Simulation summary

optB86b-vdW on r2SCAN geometries gives a Ru-for-C substitution (RuC) in titanium carbide (space group No. 225) (rich conditions defined by equilibrium with the elemental solids or by vacancy formation energies falling to zero, other intermetallic or compound phases disregarded) (remark: not checked against measurements) a solution energy of Ru under Ti-rich conditions, relative to bulk Ru of 5.12 eV and a solution energy of Ru under C-rich conditions, relative to bulk Ru of 5.98 eV. ωB97X-D3(BJ) predicts that gaseous MoCpCl(CO)2⁻ (doublet, anion of: dicarbonylchloro(cyclopentadienyl)molybdenum) has a zero-point vibrational energy of 2.771 eV.